Simulation summary

Fe3Ni(10-11) surface [#166], a half-occupied layer of FeNi termination above 2 Fe by r2SCAN → on-site magnetic moment μ of the outermost Fe atoms 3.06 μB, on-site magnetic moment μ of the outermost Ni atoms 0.85 μB
UReC2(100) surface [#62], URe termination above C by r2SCAN → on-site magnetic moment μ of the outermost U atoms 1.83 μB
NiCo5S8 [F-43m], (100) surface, ending in half a plane of Ni over 2 S by r2SCAN → on-site magnetic moment μ of the outermost Ni atoms 0.51 μB, on-site magnetic moment μ of the outermost Co atoms 0.03 μB
DyMn6Sn6(10-11) surface [#191], 2 Sn termination above 3 Mn by r2SCAN (remark: 4f moments left out) → on-site magnetic moment μ of the outermost Mn atoms 4.04 μB